Simulation summary

crystal, space group, theory, conduction-band effective mass [m_0]
LiScPb2O6, R3, DFT (PBEsol), 0.41
K2Li4BiAs, Pmm2, r2SCAN meta-GGA, 0.20
Cd2BeSSe2, "P3m1, no. 156", HSE06 hybrid DFT, 0.17
MgCd5HfO8, "Immm, no. 71", DFT (PBEsol), 0.19